First-principles data

DFT-r2SCAN gives Ir₂Al₃ [P-3m1, trigonal] a ⟨q_Bader⟩(Ir) of -3.16 e and a ⟨q_Bader⟩(Al) of 2.11 e. DFT-r2SCAN predicts that CaZnGe₂O₆ [C2/c, monoclinic] has a ⟨q_Bader⟩(Ca) of 1.62 e, a ⟨q_Bader⟩(Zn) of 1.34 e, a ⟨q_Bader⟩(Ge) of 2.50 e and a ⟨q_Bader⟩(O) of -1.33 e. DFT-r2SCAN predicts that Rh₂CoGa [P4/mmm, tetragonal] has a ⟨q_Bader⟩(Rh) of -0.56 e, a ⟨q_Bader⟩(Co) of 0.49 e and a ⟨q_Bader⟩(Ga) of 0.62 e. r²SCAN+rVV10 predicts that Rb₂TlAs [P2₁/m, monoclinic] has a ⟨q_Bader⟩(Rb) of 0.72 e, a ⟨q_Bader⟩(Tl) of -0.18 e and a ⟨q_Bader⟩(As) of -1.25 e. DFT-r2SCAN gives La₂CoAgIn [P4/mmm, tetragonal] a ⟨q_Bader⟩(La) of 1.19 e, a ⟨q_Bader⟩(Co) of -1.00 e, a ⟨q_Bader⟩(Ag) of -1.10 e and a ⟨q_Bader⟩(In) of -0.28 e. DFT-r2SCAN predicts that Ba2HfZrN4 [P4mm] has a ⟨q_Bader⟩(Ba) of 1.39 e, a ⟨q_Bader⟩(Hf) of 2.26 e, a ⟨q_Bader⟩(Zr) of 2.22 e and a ⟨q_Bader⟩(N) of -1.81 e. r²SCAN+U predicts that Na₄Mn₂O₅ [Fddd, orthorhombic] has a ⟨q_Bader⟩(Na) of 0.85 e, a ⟨q_Bader⟩(Mn) of 1.70 e and a ⟨q_Bader⟩(O) of -1.36 e. DFT-r2SCAN predicts that Mg₂Pt₅Au [Pbam, orthorhombic] has a ⟨q_Bader⟩(Mg) of 1.66 e, a ⟨q_Bader⟩(Pt) of -0.57 e and a ⟨q_Bader⟩(Au) of -0.47 e. r²SCAN+rVV10 gives C₄H₂N₅NaO [P2₁/c, monoclinic] a ⟨q_Bader⟩(Na) of 0.90 e, a ⟨q_Bader⟩(C) of 0.79 e, a ⟨q_Bader⟩(O) of -1.29 e, a ⟨q_Bader⟩(N) of -0.81 e and a ⟨q_Bader⟩(H) of 0.62 e. r²SCAN+rVV10 gives C₁₂H₈Ag₂N₈O₆ [C2/c, monoclinic] a ⟨q_Bader⟩(Ag) of 0.73 e, a ⟨q_Bader⟩(C) of 0.46 e, a ⟨q_Bader⟩(O) of -0.58 e, a ⟨q_Bader⟩(N) of -0.58 e and a ⟨q_Bader⟩(H) of 0.14 e. r²SCAN+rVV10 gives Rb3NaCe3Se8 [R-3m] a ⟨q_Bader⟩(Rb) of 0.81 e, a ⟨q_Bader⟩(Na) of 0.85 e, a ⟨q_Bader⟩(Ce) of 1.86 e and a ⟨q_Bader⟩(Se) of -1.10 e. DFT-r2SCAN predicts that V₄MnRu [Cmmm, orthorhombic] has a ⟨q_Bader⟩(V) of 0.52 e, a ⟨q_Bader⟩(Mn) of -0.50 e and a ⟨q_Bader⟩(Ru) of -1.57 e. DFT-r2SCAN predicts that TaCo [R-3m, rhombohedral] has a ⟨q_Bader⟩(Ta) of 0.68 e and a ⟨q_Bader⟩(Co) of -0.68 e. DFT-r2SCAN predicts that Ti6WGa5 [C2/m] has a ⟨q_Bader⟩(Ti) of 1.04 e, a ⟨q_Bader⟩(W) of -1.33 e and a ⟨q_Bader⟩(Ga) of -0.99 e. r²SCAN+rVV10 gives Sr3AuSn3Bi2 [P-62m] a ⟨q_Bader⟩(Sr) of 1.38 e, a ⟨q_Bader⟩(Au) of -1.08 e, a ⟨q_Bader⟩(Sn) of -0.24 e and a ⟨q_Bader⟩(Bi) of -1.16 e. r²SCAN+U gives Mn3Fe2V(PO4)6 [P1] a ⟨q_Bader⟩(Mn) of 2.04 e, a ⟨q_Bader⟩(Fe) of 1.58 e, a ⟨q_Bader⟩(V) of 2.33 e, a ⟨q_Bader⟩(P) of 3.90 e and a ⟨q_Bader⟩(O) of -1.46 e. DFT-r2SCAN gives TbPdIn [P-62m, hexagonal] a ⟨q_Bader⟩(Tb) of 1.55 e, a ⟨q_Bader⟩(Pd) of -1.34 e and a ⟨q_Bader⟩(In) of -0.21 e. r²SCAN+U predicts that Li₃CoO₃ [P-1, triclinic] has a ⟨q_Bader⟩(Li) of 0.89 e, a ⟨q_Bader⟩(Co) of 1.54 e and a ⟨q_Bader⟩(O) of -1.40 e. DFT-r2SCAN gives Sr₃Mg₂Au₄Ga₂ [P-3m1, trigonal] a ⟨q_Bader⟩(Sr) of 1.41 e, a ⟨q_Bader⟩(Mg) of 1.44 e, a ⟨q_Bader⟩(Au) of -1.73 e and a ⟨q_Bader⟩(Ga) of -0.10 e. r²SCAN+rVV10 gives In₃SnS₆ [P2₁/m, monoclinic] a ⟨q_Bader⟩(In) of 1.42 e, a ⟨q_Bader⟩(Sn) of 1.36 e and a ⟨q_Bader⟩(S) of -0.94 e. DFT-r2SCAN predicts that Li2MgTl [Fm-3m] has a ⟨q_Bader⟩(Li) of 0.84 e, a ⟨q_Bader⟩(Mg) of 0.91 e and a ⟨q_Bader⟩(Tl) of -2.59 e. r²SCAN+rVV10 predicts that C₆H₂KN₃O₇ [P2₁/m, monoclinic] has a ⟨q_Bader⟩(K) of 0.90 e, a ⟨q_Bader⟩(C) of 0.33 e, a ⟨q_Bader⟩(O) of -0.60 e, a ⟨q_Bader⟩(N) of 0.33 e and a ⟨q_Bader⟩(H) of 0.17 e. DFT-r2SCAN gives Mg₅TiZn₆ [Cmmm, orthorhombic] a ⟨q_Bader⟩(Mg) of 1.55 e, a ⟨q_Bader⟩(Ti) of 1.10 e and a ⟨q_Bader⟩(Zn) of -1.47 e. DFT-r2SCAN gives V4Ir2CN [P-3m1] a ⟨q_Bader⟩(V) of 1.37 e, a ⟨q_Bader⟩(Ir) of -1.02 e, a ⟨q_Bader⟩(C) of -1.74 e and a ⟨q_Bader⟩(N) of -1.72 e.